{"compound": "Cs2HF", "space_group": "R-3m", "system": "+1.2% uniaxial strain along [0001]", "method": "HSE06@PBE", "calculated bandgap energy [eV]": 4.15}
{"compound": "AgCo", "space_group": "R-3m", "system": "on the lattice of RhCo", "method": "DFT (PBEsol)", "calculated bandgap energy [eV]": 0.00}